Simulation summary

We ran r2SCAN+SOC on a SrAu2Sn2(010) slab (P21/m) (4.6 Å film) and found that its electron work function is 3.54 eV. We ran vdW-DF3-opt1 on a Ba3Sr4(101) slab (I4/mmm) (4.7 Å film) (remark: doubtful) and found that its electron work function is 2.53 eV. When a MnCo4(110) slab (I4/m) (11.6 Å film) is calculated with r2SCAN+rVV10, the electron work function is 4.60 eV. We ran DFT-LDA on a MgVN2(11-20) slab (R-3m) (5.8 Å film) and found that its electron work function is 3.42 eV. We ran DFT (PBEsol) on the (110) surface of Sc4TiIr5 (P4/mmm) (6.5 Å film) and found that its electron work function is 4.33 eV. We ran r2SCAN-L on a Ti5Fe4Ga(101) slab (P4/mmm) (11.5 Å film) and found that its electron work function is 3.80 eV. When the (10-10) surface of La6IrSn2 (P-62m) (14.7 Å film) is calculated with vdW-DF-cx, the electron work function is 1.77 eV. When the (010) surface of Cs3NaTe4 (Immm) (9.7 Å film) is calculated with DFT (PBEsol), the electron work function is 3.49 eV. We ran r2SCAN meta-GGA on a La3Co2Ge4(010) slab (C2/m) (4.2 Å film) and found that its electron work function is 2.92 eV. We ran r2SCAN meta-GGA on V_S (q = 0) (site 3 of 3) in a sheet of ordered SnTe0.25S1.75 (36-atom cell) (remark: doubtful) and found that its electron work function is 5.03 eV. When a RuPt8(110) slab (I4/mmm) (11.7 Å film) is calculated with HISS, the electron work function is 5.80 eV. We ran DFT-LDA on an atomically thin sheet of Ni3GaTe2 (P63/mmc) (2 layers) and found that its electron work function is 4.36 eV. When a LaYAuZn(110) slab (P4mm) (10.2 Å film) is calculated with vdW-DF-C09, the electron work function is 2.54 eV. We ran HSEsol on a Ru2CoCu(11-20) slab (P-6m2) (5.2 Å film) and found that its electron work function is 4.53 eV. We ran HSE06 hybrid DFT on a V3Rh2(110) slab (I4/mmm) (8.3 Å film) and found that its electron work function is 4.65 eV. When a TaNb2W8(001) slab (C2/m) (20.6 Å film) is calculated with r2SCAN+SOC, the electron work function is 3.85 eV. We ran r2SCAN meta-GGA on a CaZn3Al(100) slab (I4mm) (8.3 Å film) and found that its electron work function is 3.81 eV. We ran HSE06 hybrid DFT on the (10-10) surface of La2Rh3Ge (P63/mmc) (14.6 Å film) and found that its electron work function is 2.87 eV. We ran r2SCAN meta-GGA on a Sc2Se(100) slab (Pnma) (14.4 Å film) and found that its electron work function is 3.47 eV. When a (100) slab of MnPd2Ga (about 8 Å thick ({110} on the underlying tetragonal axes), with In for the outermost Ga) is calculated with HSE06 hybrid DFT, the electron work function is 4.25 eV. We ran r2SCAN meta-GGA on a TiMoN(110) slab (I41md) (4.4 Å film) and found that its electron work function is 3.61 eV. When an atomically thin sheet of Hf2VS4Te2 (C2/m) (2 layers) is calculated with DFT-LDA, the electron work function is 5.61 eV. When an InAl8(001) slab (I4/mmm) (4.0 Å film) is calculated with r2SCAN+SOC, the electron work function is 4.47 eV. We ran HSE06 hybrid DFT on a ZrTi2VN4(11-20) slab (R-3m) (4.5 Å film) and found that its electron work function is 3.08 eV. When a Sr2RhZn(11-20) slab (R3m) (8.6 Å film) is calculated with HSE12s, the electron work function is 2.65 eV. We ran HSE06 hybrid DFT on the (001) surface of Ta6Mo (I4/mmm) (11.5 Å film) and found that its electron work function is 3.83 eV. When a (010) slab of CaZr5N6 (about 15 Å thick ({110} on the underlying cubic axes), with C for the outermost N) is calculated with DFT (PBEsol), the electron work function is 3.88 eV. When a hcp tin(11-20) slab (10.1 Å film) is calculated with HSE03+SOC, the electron work function is 4.02 eV. As measured, Sn (β, tetragonal, I41/amd) has a work function of 4.38 eV (photoelectric). When a BaAs3(010) slab (P21/c) (15.7 Å film) is calculated with r2SCAN meta-GGA, the electron work function is 3.95 eV. We ran r2SCAN meta-GGA on the (110) surface of Y2ZnIn (Fm-3m) (12.8 Å film) and found that its electron work function is 3.74 eV. We ran HSE06 hybrid DFT on a CaPd2PAs(100) slab (I4mm) (8.4 Å film) and found that its electron work function is 4.11 eV. When a Hf2NiC(001) slab (Cmcm) (5.1 Å film) is calculated with vdW-DF3-opt2, the electron work function is 4.11 eV.